Calculated properties

At the DFT (PBEsol) level, a Ba2Cu2O3(100) slab [#12] (19.4 Å thick film) shows an E_surf of 0.52 J m-2. According to PET-OMat-S (machine-learned potential), an AgCu4Al2(100) slab [#139] (7.5 Å thick film) has an E_surf of 1.49 J m-2. According to DFT (r2SCAN), a TiMnSb(001) slab [#62] (11.7 Å thick film) (remark: doubtful) has an E_surf of 1.43 J m-2. According to DFT (r2SCAN), a Sr3Co2O4Cl2(101) slab [#139] (11.4 Å thick film) has an E_surf of 0.72 J m-2. At the DFT (PBEsol) level, a Cs2LuAgF6(110) slab [#225] (9.7 Å thick film) shows an E_surf of 0.28 J m-2. At the DFT (r2SCAN) level, the (100) surface of Ni3Si (trinickel silicide) [#139] (5.2 Å thick film) shows an E_surf of 2.38 J m-2. According to hybrid DFT (HSE06), the (010) surface of CaMg5Se6 [C2/m] (17.6 Å film) has an E_surf of 0.83 J m-2. At the DFT (PBEsol) level, a NiCu2Al(11-20) slab [#160] (5.2 Å thick film) shows an E_surf of 1.75 J m-2.